Calculated properties

| Crystal | Space group | System | Theory | Valence band maximum below the vacuum level [eV] |
|---|---|---|---|---|
| ZrP2O6F2 | - | 2D form | HSE06 hybrid DFT | 9.17 |
| lithium zirconate (Li2ZrO3) | Cmmm | (010) surface plane, 4.7 Å thick | r2SCAN meta-GGA | 6.06 |
| Cs2LaAgI6 | P-3m1 | (10-10) surface plane, 7.2 Å thick | SCAN+rVV10 | 5.27 |
| HfPt2S3Se3 | - | S-site Te (site 2 of 3) in a sheet, site fraction 1/9 | r2SCAN+rVV10 | 5.63 |
| InAlTe3 | P21/c | (010) surface plane, 12.2 Å thick | DFT (PBEsol) | 5.42 |
| MoSTe | Pmmn | sheet, 1 layer | r2SCAN+D3(BJ) | 5.32 |
| K2Pd3Te4 | Fmmm | (001) surface, 13.5 Å film | mTASK | 3.29 |
| KNaTeBr6 | P312 | (11-20) surface plane, 14.7 Å thick | r2SCAN+rVV10 | 6.31 |
| CdHgOSe | Pca21 | (100) surface plane, 10.0 Å thick | DFT-LDA | 5.65 |
| Ga2AsSb | Pmn21 | (010) surface, 16.7 Å film | HSE06 hybrid DFT | 5.03 |
| KCuS | Pnma | (001) surface plane, 6.2 Å thick | r2SCAN meta-GGA | 3.27 |
| Ca2NH | R-3m | (11-20) surface, 3.5 Å film | r2SCAN+rVV10 | 2.69 |